Computed values

Q: What does ωB97M-V/SMD//B3LYP-D4 give for the first transition state in the aqueous cleavage of the Ge-H bond of Ge(SiH3)(OH)2-H (a cluster model of SiGe) by F⁻ (3 further explicit waters, etchant at 1 mol/L, associative path; at this point: Ge-F forms)?
A: The Wiberg index of the scissile Ge–H bond to the leaving group is 0.91, the intrinsic atomic orbital partial charge on the central germanium atom is 1.02 e, the partial charge on the leaving hydrogen from intrinsic atomic orbital analysis is -0.11 e and the Wiberg index of the developing Ge···F bond is 0.12.

Q: What does ωB97M-V/SMD//B3LYP-D4 give for the second transition state in the aqueous oxidation of the Ge-H bond of GeH(SiH3)F-H (a cluster model of SiGe) by HO2⁻ (3 further explicit waters, etchant at 1 mol/L, multistep oxidation; at this point: H-O forms, Ge-H breaks, O-O breaks and H transfer) (remark: probably too high, as this functional overestimates saddles with a long O-O bond)?
A: The Wiberg index of the scissile Ge–H bond to the leaving group is 0.54, the intrinsic atomic orbital partial charge on the central germanium atom is 0.84 e and the partial charge on the leaving hydrogen from intrinsic atomic orbital analysis is -0.09 e.

Q: What does ωB97M-V/SMD//B3LYP-D4 give for the second transition state in the aqueous cleavage of the Ge-H bond of Ge(GeH3)2F-H (a cluster model of germanium) by water (3 further explicit waters, in pure water, associative path; at this point: Ge-H breaks and 4 H transfers)?
A: The Wiberg index of the scissile Ge–H bond to the leaving group is 0.44, the intrinsic atomic orbital partial charge on the central germanium atom is 0.81 e and the partial charge on the leaving hydrogen from intrinsic atomic orbital analysis is -0.27 e.

Q: What does ωB97M-V/SMD//B3LYP-D4 give for the intermediate in the aqueous oxidation of the Ge-H bond of Ge(GeH3)F2-H (a cluster model of germanium) by HO2⁻ (3 further explicit waters, etchant at 1 mol/L, multistep oxidation; at this point: adduct)?
A: The Wiberg index of the scissile Ge–H bond to the leaving group is 0.91, the intrinsic atomic orbital partial charge on the central germanium atom is 1.06 e, the partial charge on the leaving hydrogen from intrinsic atomic orbital analysis is -0.10 e and the Wiberg bond index (WBI) for the new Ge-O bond is 0.63.

Q: What does ωB97M-V/SMD//B3LYP-D4 give for the first intermediate in the aqueous cleavage of the Ge-H bond of GeH(SiH3)F-H (a cluster model of SiGe) by OH⁻ (3 further explicit waters, etchant at 1 mol/L, associative path; at this point: adduct)?
A: The Wiberg index of the scissile Ge–H bond to the leaving group is 0.93, the intrinsic atomic orbital partial charge on the central germanium atom is 0.66 e, the partial charge on the leaving hydrogen from intrinsic atomic orbital analysis is -0.12 e and the Wiberg bond index (WBI) for the new Ge-O bond is 0.54.

Q: What does ωB97M-V/SMD//B3LYP-D4 give for the intermediate in the aqueous oxidation of the Ge-H bond of Ge(SiH3)F2-H (a cluster model of SiGe) by peracetic acid (3 further explicit waters, etchant at 1 mol/L, multistep oxidation; at this point: adduct)?
A: The Wiberg index of the scissile Ge–H bond to the leaving group is 0.90, the intrinsic atomic orbital partial charge on the central germanium atom is 1.09 e, the partial charge on the leaving hydrogen from intrinsic atomic orbital analysis is -0.10 e and the Wiberg bond index (WBI) for the new Ge-O bond is 0.37.

Task: estimate the ωB97M-V/SMD//B3LYP-D4 result for the transition state in the aqueous oxidation of the Ge-H bond of GeH3-H by peracetic acid (3 further explicit waters, etchant at 1 mol/L, one-step oxidation; at this point: Ge-O forms, H-O forms, Ge-H breaks and O-O breaks) (remark: probably too high, as this functional overestimates saddles with a long O-O bond).
Answer: Wiberg index of the scissile Ge–H bond to the leaving group 0.64, intrinsic atomic orbital partial charge on the central germanium atom 0.48 e, partial charge on the leaving hydrogen from intrinsic atomic orbital analysis 0.02 e and Wiberg index of the developing Ge···O bond 0.12

Task: estimate the ωB97M-V/SMD//B3LYP-D4 result for the first transition state in the aqueous cleavage of the Ge-H bond of Ge(SiH3)(OH)2-H (a cluster model of SiGe) by water (3 further explicit waters, in pure water, associative path; at this point: Ge-O forms and 2 H transfers).
Answer: Wiberg index of the scissile Ge–H bond to the leaving group 0.89, intrinsic atomic orbital partial charge on the central germanium atom 0.98 e, partial charge on the leaving hydrogen from intrinsic atomic orbital analysis -0.13 e and Wiberg index of the developing Ge···O bond 0.45

Task: estimate the ωB97M-V/SMD//B3LYP-D4 result for the transition state in the aqueous cleavage of the Ge-H bond of GeH(GeH3)2-H (a cluster model of germanium) by acid hydrolysis with H3O⁺ (3 further explicit waters, etchant at 1 mol/L, direct path with no adduct; at this point: Ge-O forms, Ge-H breaks and 2 H transfers).
Answer: Wiberg index of the scissile Ge–H bond to the leaving group 0.40, intrinsic atomic orbital partial charge on the central germanium atom 0.34 e, partial charge on the leaving hydrogen from intrinsic atomic orbital analysis -0.13 e and Wiberg index of the developing Ge···O bond 0.21

Task: estimate the ωB97M-V/SMD//B3LYP-D4 result for the first transition state in the aqueous cleavage of the Ge-H bond of Ge(GeH3)2(OH)-H (a cluster model of germanium) by OH⁻ (3 further explicit waters, etchant at 1 mol/L, associative path; at this point: Ge-O forms and H transfer).
Answer: Wiberg index of the scissile Ge–H bond to the leaving group 0.94, intrinsic atomic orbital partial charge on the central germanium atom 0.57 e, partial charge on the leaving hydrogen from intrinsic atomic orbital analysis -0.09 e and Wiberg index of the developing Ge···O bond 0.12

Task: estimate the ωB97M-V/SMD//B3LYP-D4 result for the transition state in the aqueous cleavage of the Ge-H bond of GeH(GeH3)(OH)-H (a cluster model of germanium) by water (3 further explicit waters, in pure water, direct path with no adduct; at this point: Ge-O forms, Ge-H breaks and 3 H transfers).
Answer: Wiberg index of the scissile Ge–H bond to the leaving group 0.47, intrinsic atomic orbital partial charge on the central germanium atom 0.87 e, partial charge on the leaving hydrogen from intrinsic atomic orbital analysis -0.28 e and Wiberg index of the developing Ge···O bond 0.65

Q: What does ωB97M-V/SMD//B3LYP-D4 give for the first transition state in the aqueous cleavage of the Ge-H bond of Ge(SiH3)2(OH)-H (a cluster model of SiGe) by OH⁻ (3 further explicit waters, etchant at 1 mol/L, associative path; at this point: Ge-O forms and H transfer)?
A: The Wiberg index of the scissile Ge–H bond to the leaving group is 0.95, the intrinsic atomic orbital partial charge on the central germanium atom is 0.49 e, the partial charge on the leaving hydrogen from intrinsic atomic orbital analysis is -0.09 e and the Wiberg index of the developing Ge···O bond is 0.12.

Q: What does ωB97M-V/SMD//B3LYP-D4 give for the intermediate in the aqueous cleavage of the Ge-H bond of GeH(SiH3)F-H (a cluster model of SiGe) by water (3 further explicit waters, in pure water, associative path; at this point: adduct)?
A: The Wiberg index of the scissile Ge–H bond to the leaving group is 0.94, the intrinsic atomic orbital partial charge on the central germanium atom is 0.67 e, the partial charge on the leaving hydrogen from intrinsic atomic orbital analysis is -0.09 e and the Wiberg bond index (WBI) for the new Ge-O bond is 0.20.

Task: estimate the ωB97M-V/SMD//B3LYP-D4 result for the intermediate in the aqueous oxidation of the Ge-H bond of Ge(GeH3)(OH)2-H (a cluster model of germanium) by HO2⁻ (3 further explicit waters, etchant at 1 mol/L, multistep oxidation; at this point: adduct).
Answer: Wiberg index of the scissile Ge–H bond to the leaving group 0.87, intrinsic atomic orbital partial charge on the central germanium atom 1.04 e and partial charge on the leaving hydrogen from intrinsic atomic orbital analysis -0.14 e

Q: What does ωB97M-V/SMD//B3LYP-D4 give for the first transition state in the aqueous oxidation of the Ge-H bond of GeH(GeH3)F-H (a cluster model of germanium) by H2O2 (3 further explicit waters, etchant at 1 mol/L, multistep oxidation; at this point: Ge-O forms and 2 H transfers)?
A: The Wiberg index of the scissile Ge–H bond to the leaving group is 0.94, the intrinsic atomic orbital partial charge on the central germanium atom is 0.70 e, the partial charge on the leaving hydrogen from intrinsic atomic orbital analysis is -0.10 e and the Wiberg index of the developing Ge···O bond is 0.42.

Task: estimate the ωB97M-V/SMD//B3LYP-D4 result for the second transition state in the aqueous cleavage of the Ge-H bond of GeH(SiH3)(OH)-H (a cluster model of SiGe) by HF (3 further explicit waters, etchant at 1 mol/L, associative path; at this point: Ge-H breaks and 4 H transfers).
Answer: Wiberg index of the scissile Ge–H bond to the leaving group 0.43, intrinsic atomic orbital partial charge on the central germanium atom 0.90 e and partial charge on the leaving hydrogen from intrinsic atomic orbital analysis -0.28 e